Calculated properties

According to r²SCAN, Al1 Ga2 In1 Sb4 (No. 82) has an elastic constant C13 of 37.15 GPa, an elastic constant C33 of 79.12 GPa, an elastic constant C44 of 38.62 GPa, a ν_VRH of 0.252, an empirically estimated Vickers hardness of 4.616 GPa and a longitudinal sound speed in the polycrystalline material of 4.202 km/s.
According to SCAN, Ga1 Sb3 Zr2 (No. 115) has a formation enthalpy of -0.7 eV atom⁻¹.
According to SevenNet-0 (machine-learned potential), Ba1 N2 S4 Sr1 Ta2 (No. 107) has a softest optical mode frequency at q = 0 (negative if unstable) of -66.13 cm-1.
According to Stillinger-Weber (force field), Cd2 Hg1 Se2 Te1 (No. 8) has a volume per atom of 30 Å³/atom.
According to HSE06+D3(BJ), Se1 Ta1 Ti1 (No. 129) has a calculated band gap Eg of 0.0 eV.
At the HSE level, HfNbCS (P-6m2) shows a D(E) averaged from about 0.2 eV below to about 0.2 eV above EF of 0.283 states/eV per atom.
According to GGA-PBEsol, As2 Ga4 Se1 Sn1 (No. 121) has a softest optical mode frequency at q = 0 (negative if unstable) of 60.47 cm-1.
At the r²SCAN level, As1 Ga2 In3 N4 (No. 160) (+0.75% uniaxial strain along [0001]) shows a volume per atom of 16 Å³/atom.
At the GGA-PBEsol level, Be1 Hg3 S3 Te1 (No. 160) (-2.4% uniaxial strain along [1-100], other dimensions held) (remark: without LO-TO splitting) shows a maximum zone-center phonon frequency (no LO-TO splitting) of 528 cm-1.
According to GGA-PBEsol, Ag1 Cu1 Ge1 Se4 Zn1 (No. 82) has a volume per atom of 23 Å³/atom.
According to r²SCAN+D3(BJ)-ATM, Ca3 O4 Sr1 (No. 221) (+1% biaxial strain in the (001) plane) has a softest optical mode frequency at q = 0 (negative if unstable) of 148.9 cm-1, an average high-frequency dielectric constant of 3.526, a mean long-wavelength refractive index of 1.878 and a birefringence n∥ − n⊥ relative to the optic axis of 0.003.
At the rSCAN level, Au1 Cu1 Ge1 Hg1 S4 (No. 82) shows a calculated band gap Eg of 0.0 eV.
According to r²SCAN+rVV10, Ti2SSeTe2 (P3m1) has a D(E) averaged from about 0.2 eV below to about 0.2 eV above EF of 0.339 states/eV per atom, a polycrystalline shear modulus in the Voigt-Reuss-Hill approximation of 19.40 GPa, an E_Hill of 48.34 GPa, an elastic constant C11 of 98.73 GPa, an elastic constant C12 of 25.21 GPa and an elastic constant C13 of 11.35 GPa.
At the DFT-LDA level, TiNbCr4 (F-43m) shows a volume per atom of 13 Å³/atom.
At the HSE level, Ni6TaSb (Cmmm) shows a formation enthalpy of -0.2 eV atom⁻¹.
According to HSE, Ge2 Pb1 Si5 (No. 25) has a softest optical mode frequency at q = 0 (negative if unstable) of 57.06 cm-1.
According to GGA-PBEsol, Cu1 Ir1 (No. 141) (on the lattice of IrRh) has a D(E) averaged from about 0.2 eV below to about 0.2 eV above EF of 1.049 states/eV per atom, an average band velocity magnitude at EF of 2.744 10⁵ m/s, a Drude ħω_p (rms average over x, y and z) of 4.460 eV, a Drude ħω_p (ab-plane component) of 4.710 eV, an unscreened plasma frequency along c of 3.910 eV and a bulk resistivity × MFP, directional mean of 9.212 10⁻¹⁶ Ω m².
At the r²SCAN level, Al5 Co1 La1 (No. 123) shows a softest optical mode frequency at q = 0 (negative if unstable) of 130.8 cm-1.
At the GGA-PBEsol level, Au1 Hf1 Li2 (No. 216) (remark: without LO-TO splitting) shows a maximum zone-center phonon frequency (no LO-TO splitting) of 401 cm-1.
At the DFT-LDA level, V2CP2 (C2/m) shows a D(E) averaged from about 0.4 eV below to about 0.4 eV above EF of 0.424 states/eV per atom.
According to r²SCAN, C1 Ge1 Si3 Sn5 (No. 8) has a length of lattice vector a of 21.48 Å, a b of 4.124 Å, a lattice constant c of 5.841 Å, a ρ_calc of 5.082 g/cm^3, a ⟨dNN⟩ of 2.399 Å and a ∠(a, c) of the conventional cell of 105.6 °.
At the PET-OMAD-S+D3(BJ) (machine-learned potential) level, Ag2 Cd1 Ge1 Te4 (No. 121) shows a polycrystalline shear modulus in the Voigt-Reuss-Hill approximation of 15.27 GPa, an E_Hill of 41.58 GPa, an elastic constant C11 of 62.12 GPa, an elastic constant C12 of 44.10 GPa, an elastic constant C13 of 43.83 GPa and an elastic constant C33 of 62.97 GPa.
According to DFT-LDA, Hf1 Pt1 S6 Zr1 (No. 156) has an elastic constant C13 of 20.17 GPa, an elastic constant C33 of 60.49 GPa, an elastic constant C44 of 24.19 GPa and a ν_VRH of 0.216.
At the MS0 level, LaRh2Si2C (I4/mmm) shows a volume per atom of 16 Å³/atom.